Computed values

1. (010)-oriented orthorhombic NiTiSi surface (Pnma, #62), 3.6 Å thick film: PBEsol N(E) within ~0.2 eV of E_F 0.890 states/eV per atom
2. Cd2SSe (R-3m), (11-20) surface, 5.9 Å film: PBEsol (remark: doubtful) N(E) within ~0.2 eV of E_F 0.385 states/eV per atom
3. monoclinic Sn2SSe2Te (Pm, #6), freestanding sheet, 2-layer stack: LDA N(E) within ~0.2 eV of E_F 0.142 states/eV per atom
4. orthorhombic TiNbO4 (titanium niobium oxide) (Cmmm, #65): r²SCAN N(E) within ~0.2 eV of E_F 0.585 states/eV per atom
5. (110)-oriented L10 FePt surface, 5.7 Å thick film: PBEsol N(E) within ~0.2 eV of E_F 1.008 states/eV per atom, DOS spin polarization near E_F -51.33 %, maximum atom-resolved spin moment 3.135 μB
6. rhombohedral TiNbRu4Al2 intermetallic (R-3m, #166): PBEsol N(E) within ~0.2 eV of E_F 0.552 states/eV per atom, polycrystalline shear modulus in the Voigt-Reuss-Hill approximation 109.6 GPa, polycrystalline Young's modulus (Hill) 284.9 GPa, C11 383.6 GPa, C12 164.7 GPa, C13 164.9 GPa
7. (001)-oriented tetragonal ordered In0.5Ga0.5Bi surface (P-4m2, #115), 14.3 Å thick film: PBE+D3(BJ) (remark: doubtful) N(E) within ~0.2 eV of E_F 0.279 states/eV per atom
8. MnP-type chromium(III) phosphide: WC N(E) within ~0.2 eV of E_F 0.878 states/eV per atom